## CrIn₃O₆ (space group R-3, rhombohedral)
r2SCAN+U results
phonon mean free path at 50% cumulative lattice thermal conductivity at 300 K (BTE, r2SCAN+U): 151.7 nm
r2SCAN+U BTE 4ph share of heat-carrying phonon scattering at T = 300 K: 3.5 %

## CuCa₂Sb₂O₈ (space group C2/m, monoclinic)
r2SCAN+U results
phonon mean free path at 50% cumulative lattice thermal conductivity at 300 K (BTE, r2SCAN+U): 41.4 nm
r2SCAN+U BTE 4ph share of heat-carrying phonon scattering at T = 300 K: 3.0 %

## Nb₂Cu₂O₇ (space group P-1, triclinic)
r2SCAN+U results
phonon mean free path at 50% cumulative lattice thermal conductivity at 300 K (BTE, r2SCAN+U): 6.5 nm
r2SCAN+U BTE 4ph share of heat-carrying phonon scattering at T = 300 K: 20.2 %
proportion of r2SCAN+U κ_lat remaining with grain-boundary scattering in 50 nm grains at 300 K: 82.9 %

## MnFeO3 (space group Ibca)
r2SCAN+U results
phonon mean free path at 50% cumulative lattice thermal conductivity at 300 K (BTE, r2SCAN+U): 81.7 nm
r2SCAN+U BTE 4ph share of heat-carrying phonon scattering at T = 300 K: 3.5 %

## sarcopside-type Ni₃P₂O₈
r2SCAN+U results
phonon mean free path at 50% cumulative lattice thermal conductivity at 300 K (BTE, r2SCAN+U): 49.0 nm
r2SCAN+U BTE 4ph share of heat-carrying phonon scattering at T = 300 K: 3.9 %

## Ta₆Cu₁₁O₂₆ (space group P-1, triclinic)
r2SCAN+U results
phonon mean free path at 50% cumulative lattice thermal conductivity at 300 K (BTE, r2SCAN+U): 37.0 nm
r2SCAN+U BTE 4ph share of heat-carrying phonon scattering at T = 300 K: 5.0 %

## Co(VO)2(PO4)2 (space group P21/c)
r2SCAN+U results
phonon mean free path at 50% cumulative lattice thermal conductivity at 300 K (BTE, r2SCAN+U): 34.5 nm
r2SCAN+U BTE 4ph share of heat-carrying phonon scattering at T = 300 K: 7.3 %

## MnNiLiO₄ (space group Imma, orthorhombic)
r2SCAN+U results
phonon mean free path at 50% cumulative lattice thermal conductivity at 300 K (BTE, r2SCAN+U): 62.0 nm
r2SCAN+U BTE 4ph share of heat-carrying phonon scattering at T = 300 K: 2.7 %

## Ti2V4O9 (space group P-3c1)
r2SCAN+U results
phonon mean free path at 50% cumulative lattice thermal conductivity at 300 K (BTE, r2SCAN+U): 69.7 nm
r2SCAN+U BTE 4ph share of heat-carrying phonon scattering at T = 300 K: 3.0 %
r2SCAN+U isotope effect P = κ_pure/κ_nat − 1 on the lattice thermal conductivity at 300 K: 1.26 %

## Ca₆YMnB₆O₁₈ (space group P-1, triclinic)
r2SCAN+U results
phonon mean free path at 50% cumulative lattice thermal conductivity at 300 K (BTE, r2SCAN+U): 2.0 nm
r2SCAN+U BTE 4ph share of heat-carrying phonon scattering at T = 300 K: 25.2 %

## CrAlO₃ (space group R-3, rhombohedral)
r2SCAN+U results
phonon mean free path at 50% cumulative lattice thermal conductivity at 300 K (BTE, r2SCAN+U): 75.7 nm
r2SCAN+U BTE 4ph share of heat-carrying phonon scattering at T = 300 K: 2.0 %

## T′-CuPr₂O₄
r2SCAN+U results
phonon mean free path at 50% cumulative lattice thermal conductivity at 300 K (BTE, r2SCAN+U): 14.2 nm
r2SCAN+U BTE 4ph share of heat-carrying phonon scattering at T = 300 K: 7.0 %
proportion of r2SCAN+U κ_lat remaining with grain-boundary scattering in 50 nm grains at 300 K: 64.2 %